Simulation summary

At the TASK on r2SCAN+rVV10 geometries level, a shorted metal-ferroelectric-metal structure of Pca2_1 Hf0.5Zr0.5O2(001) with Ti-terminated TiN(111) as top and bottom electrodes (8 cation planes thick, ordered alloy, rock-salt TiN strained to fit the film, abrupt single-domain model, polarization counted from cubic fluorite, with 1/6 O added for each outermost cation at its top interface, at the top electrode) (remark: the same calculation in r2SCAN+rVV10 missed its lab check; sensitive to spin; includes any change in the interface's bonding) shows a Φ_n(P away from electrode) − Φ_n(P toward electrode) of -0.01 eV.
According to PBEsol on r2SCAN+rVV10 geometries, an orthorhombic (Pca2_1) Hf0.5Zr0.5O2(001) ferroelectric capacitor with W(110) electrodes at zero bias (8 cation planes thick, ordered alloy, bcc W strained to fit the film, abrupt single-domain model, polarization counted from cubic fluorite, with 1/2 O removed and 1/2 F added for each outermost cation at its top interface, at the top electrode) (remark: the same calculation in r2SCAN+rVV10 missed its lab check; includes any change in the interface's bonding) has a Φ_n(P away from electrode) − Φ_n(P toward electrode) of -0.33 eV.
According to RPBE on r2SCAN+rVV10 geometries, an orthorhombic (Pca2_1) Hf0.5Zr0.5O2(001) ferroelectric capacitor with Mo(110) electrodes at zero bias (8 cation planes thick, ordered alloy, bcc Mo strained to fit the film, abrupt single-domain model, polarization counted from cubic fluorite, with 1 O added for each outermost cation at its top interface, at the bottom electrode) (remark: the same calculation in r2SCAN+rVV10 missed its lab check; includes any change in the interface's bonding) has a Φ_n(P away from electrode) − Φ_n(P toward electrode) of 0.17 eV.
At the LDA on r2SCAN+rVV10 geometries level, a shorted capacitor of wurtzite Ga0.67Sc0.33N (0001) between N-ended NbN(111) electrodes (8 cation planes thick, ordered alloy with zigzag chains of the rarer cation, rock-salt NbN strained to fit the film, abrupt single-domain model) (remark: the same calculation in r2SCAN+rVV10 missed its lab check; the electrode is strained by up to 6.2%; an electrode reconstructed; includes any change in the interface's bonding) shows a Φ_n(P away from electrode) − Φ_n(P toward electrode) of 0.50 eV.
According to LDA on r2SCAN+rVV10 geometries, a P4mm BaTiO3(001) slab between two SrO-terminated SrRuO3(001) electrodes held at the same potential (thickness 17 cation planes, terminated by TiO2, SrRuO3 in the cubic perovskite structure strained to match the ferroelectric, abrupt junctions, single-domain state) (remark: the same calculation in r2SCAN+rVV10 missed its lab check; a band edge may be pinned at the Fermi level; includes any change in the interface's bonding) has a Φ_n(P away from electrode) − Φ_n(P toward electrode) of 0.64 eV.
At the RPBE on r2SCAN+rVV10 geometries level, a T-phase (P4mm) KNbO3 (001) layer between two grounded Al (001) contacts (17 cation planes thick, ending in NbO2, fcc Al strained to fit the film, abrupt single-domain model) (remark: the same calculation in r2SCAN+rVV10 missed its lab check; sensitive to the k-mesh; carriers spilled into the film in r2SCAN+rVV10, so barriers and fields reflect a pinned band edge, not the interface; includes any change in the interface's bonding) shows a Φ_n(P away from electrode) − Φ_n(P toward electrode) of -0.02 eV.
At the r2SCAN+rVV10 level, an orthorhombic (Pca2_1) Hf0.5Zr0.5O2(001) ferroelectric capacitor with Ru(0001) electrodes at zero bias (d = 8 cation planes, ordered cation sublattice, hcp Ru strained to be commensurate with the film, one domain, abrupt junctions, P referred to the cubic fluorite parent phase) (remark: this method missed its lab check; the electrode is strained by up to 5.9%; includes any change in the interface's bonding) shows a Φ_n(P away from electrode) − Φ_n(P toward electrode) of -0.21 eV, a Φ_n(P away from electrode) − Φ_n(P toward electrode), scaled to a thick film of -0.19 eV and an effective screening length λ_eff of -0.016 Å.
At the TASK on r2SCAN+rVV10 geometries level, a T-phase (P4mm) PbTiO3 (001) layer between two grounded Pt (001) contacts (16 cation planes thick, ending in TiO2 below and PbO above, fcc Pt strained to fit the film, abrupt single-domain model, at the bottom electrode) (remark: the same calculation in r2SCAN+rVV10 missed its lab check; a band edge is near the Fermi level in r2SCAN+rVV10, so carriers may spill into the film; includes any change in the interface's bonding) shows a Φ_n(P away from electrode) − Φ_n(P toward electrode) of 1.02 eV.
According to PBEsol with a finer k-mesh on r2SCAN+rVV10 geometries, a P4mm PbTiO3(001) slab between two SrO-terminated SrRuO3(001) electrodes held at the same potential (thickness 25 cation planes, terminated by TiO2, SrRuO3 in the cubic perovskite structure strained to match the ferroelectric, abrupt junctions, single-domain state) (remark: the same calculation in r2SCAN+rVV10 missed its lab check; sensitive to spin; carriers spilled into the film in r2SCAN+rVV10, so barriers and fields reflect a pinned band edge, not the interface; includes any change in the interface's bonding) has a Φ_n(P away from electrode) − Φ_n(P toward electrode) of 1.58 eV.
At the r2SCAN+rVV10 level, a shorted capacitor of wurtzite GaN (0001) between Nb-ended NbN(111) electrodes (8 cation planes thick, rock-salt NbN strained to fit the film, single domain) (remark: this method missed its lab check; an interface reacted; a band edge is near the Fermi level in r2SCAN+rVV10, so carriers may spill into the film; includes any change in the interface's bonding) shows a Φ_n(P away from electrode) − Φ_n(P toward electrode) of 0.46 eV, a Φ_n(P away from electrode) − Φ_n(P toward electrode), scaled to a thick film of 0.47 eV and an effective screening length λ_eff of 0.016 Å.